Simulation summary

We ran r2SCAN on a neutral Pd_Ge center (next to 4 Pd and 5 Pt) in PdPt₃Ge₂ (Pmc2₁, No. 26) (vs. pure elements, 24 atoms/cell) and found that its defect formation enthalpy ΔHf is 2.0 eV.